DFT results

Calculations on an Ag atom occupying an Al lattice site in hexagonal Ti2AlN (P63/mmc) (25% Ag doping) with HISS yield a density of states within about 0.4 eV of the Fermi level of 0.308 states/eV per atom.

With OFR2, we obtain for tetragonal IrIn5 (I4/mcm) a calculated band gap of 0.0 eV.

With r2SCAN, we obtain for a (110) slab of tetragonal Y4IrAg3 (P4/mmm) (9.9 Å thick film) a work function of 3.3 eV.

With HSE06, we obtain for monoclinic InAl3P3As (Cm) a volume of 22 Å³/atom.

Calculations on Sc3Rh2Sn (P4/mmm) with r2SCAN yield a volume of 19 Å³/atom.

With r2SCAN, we obtain for a (010) slab of orthorhombic VCr (Cmmm) (4.1 Å thick film) a surface energy of 3.0 J/m2.

With r2SCAN, we obtain for a Ga atom occupying a Si lattice site (4-fold site) in tetragonal PuPt2Si2 (P4/nmm) (25% Ga doping) (remark: not the ground state) a density of states within about 0.4 eV of the Fermi level of 0.905 states/eV per atom, a spin polarisation near the Fermi level of 45.79 %, a net spin moment of the cell of 10.44 μB and a largest spin moment on one atom of 5.034 μB.

Calculations on a (100) slab of tetragonal SrMgAgSn2 (I-4m2) (9.2 Å thick film) with r2SCAN (remark: doubtful) yield a density of states within about 0.2 eV of the Fermi level of 0.314 states/eV per atom.